Task: estimate the RPBE//rev-vdW-DF2 result for decomposition of surface-bound cyclo[C(CH(CH2)(CH3))CHCC(CH3)(O)CHCH] to adsorbed cyclo[C(CH(CH2)2)CHCC(CH3)(O)CHCH] and adsorbed H over Ru(10-15).
Answer: transition-state energy relative to the adsorbed reactant 1.17 eV

Task: estimate the r2SCAN+rVV10//rev-vdW-DF2 result for the dissociation of adsorbed HCHO into adsorbed CH2 and O on Mo(110) (remark: the same calculation in rev-vdW-DF2 missed its lab check).
Answer: transition-state energy relative to the adsorbed reactant 0.47 eV and saddle-point energy with respect to the gaseous reactant -2.21 eV